Calculated properties

Compound, Space group, Case, Functional, Remark, Result
wurtzite-type ZnO with cadmium substituted on 50% of the cation sites, -, "stress-free, one quasi-random Zn24Cd24O48 cell", HSE06, not checked against measurements, lattice parameter a 3.436 Å; c-axis lattice parameter 5.454 Å
N_O in a-InGaZnO4 (cooling rate 270 K/ps), -, "at an O site originally bonded to Zn at 1.89 Å, Zn at 1.95 Å, Zn at 2.10 Å, In at 2.17 Å", HISS, "a learned potential made the glass; not checked against measurements, and a related check on crystals missed; a single hole may be bound too weakly; one site in one model", E_c − ε(+/0) 1.21 eV; E_c − ε(0/−) 1.54 eV; ε(+/0) − E_v 2.13 eV; ε(0/−) − E_v 1.80 eV
ruthenium, P6_3/mmc, Br_i migration, r2SCAN, "not checked against measurements; the small cell strains the interstitial, raising its energy; the small cell strains the saddle, raising its energy", activation energy for migration in the (001) plane neglecting zero-point energy 0.64 eV; energy barrier to diffusion parallel to the (001) plane including zero-point vibrational energy 0.63 eV
"hydroxylated α-cristobalite SiO2(101) (single silanols, 4.9 OH/nm²)", -, "band of the antisymmetric deformation of CH3 bonded to O (6 modes per cell) at the reacting site after the step O-H* + Hf(OMe)4 → O-Hf(OMe)3* + MeOH, 1.6 nm² cell", r²SCAN+rVV10, such values missed their lab check in r2SCAN+rVV10; the product may have lower forms, intensity-weighted average harmonic wavenumber 1487 cm⁻¹; vibrational wavenumber in the harmonic approximation with hydrogen exchanged for deuterium 1072 cm⁻¹
"loss of one Cl atom from adsorbed Al(CH3)2ClF to the Al/Ir-terminated IrAl(110) surface, leaving Al(CH3)2F* and Cl*", -, -, rev-vdW-DF2, this method puts whole depositions too far uphill, energy of reaction with all species adsorbed separately -0.39 eV
monoclinic hafnium oxide, -, "V_O-F_O, on the O site with 3 Hf neighbours at a mean 2.08 Å and the O site with 3 Hf neighbours at a mean 2.08 Å, net spin 1 μB at charge +2 and 0 μB at charge +1, in a metastable form at charge +1", r2SCAN, "the pair isn't bound at some charges; the host also self-traps holes; such barriers missed their lab check, and real ones can be far lower", "E_b,p (classical, CC diagram, q = +1 before capture) 1.18 eV; Marcus-theory energy barrier to hole capture, initial charge +1 1.25 eV"
"H⁻ formation from gaseous CHF=CH by electron-induced ion-pair dissociation, leaving CHFC⁺", -, parent molecule: 2-fluorovinyl radical, CCSD(T)//ωB97X-D3(BJ), not checked against measurements, "E_th (thermochemical, 0 K) 14.36 eV"
intermediate structure in the gas-phase conversion of Ru(CH2CHCH2)2 and SiH2Cl2 into RuH(CH2CHCH2)2(SiHCl2) by oxidative addition, -, "singlet, with both the old and the new bonds", PBE0-D3(BJ)//ωB97X-D3(BJ), not checked against measurements, enthalpy change from the free reactants at 298 K -170.0 kJ mol⁻¹